DFT results

| Formula | System | Theory | Remark | s contribution to the local spin moment in the PAW sphere [electrons] | p-electron spin moment of the atom within its PAW sphere [electrons] | n_d↑ − n_d↓ in the atom's PAW sphere [electrons] |
|---|---|---|---|---|---|---|
| amorphous InGaZnO4 of low density (5.24 g/cm³) | In atom (neighbours O at 2.05, 2.09 and 2.14 Å; nearest metal Zn at 3.03 Å; 3.3 Å from the defect) with the most spin in its sphere at an O vacancy holding one H (charge 0; as H on metal; the missing O was bonded to 2 In and 2 Zn; nearest metals Zn at 1.8 Å, Zn at 2.0 Å, Ga at 3.3 Å, In at 3.3 Å and In at 3.4 Å) | r2SCAN | a learned potential made the glass; it may ionize in a larger cell; this form is never the stable one in HSE06 | 0.159 | 0.065 | 0.007 |